Calculated properties

initially bare Ir(111), after adsorbing 1.3 Br per nm², reaction HBr(g) → Br(surface) + 1/2 H2(g), 0.76 nm² cell; r2SCAN+rVV10 (remark: this method missed its lab check); mean reaction energy (from zero up to this coverage) -1.58 eV
4H-silicon carbide, Ag incorporated on the Si sublattice (Ag_Si), lowest-energy structure taken separately for each charge; DFT-HSE06 (remark: the spin is unsure; not checked against measurements); change in formation energy at a hydrostatic volume change of -1.5% (charge -1, Fermi level at the valence band top) 201 meV; change in formation energy at a hydrostatic volume change of +1.5% (charge -1, Fermi level at the valence band top) -198 meV; change in formation energy at -2% biaxial strain in the (001) plane (charge -1, Fermi level at the valence band top) 231 meV; change in formation energy at +2% biaxial strain in the (001) plane (charge -1, Fermi level at the valence band top) -442 meV; change in formation energy at -1% strain under uniaxial stress along [100] in the most favourable orientation (charge -1, Fermi level at the valence band top) -7 meV; change in formation energy at +1% strain under uniaxial stress along [100] in the most favourable orientation (charge -1, Fermi level at the valence band top) -107 meV